4H-CSi, interstitial Ti atom, 4H polytype, charge +3, spin 1/2, about Cs symmetry
functional: r2SCAN on HSE06 geometries
remark: a mean over unlike nuclei or directions
total spin-up minus spin-down population of the C atoms: 0.26 electrons
total spin-up minus spin-down population of the Si atoms: 0.15 electrons
total spin-up minus spin-down population of the Ti atoms: 0.60 electrons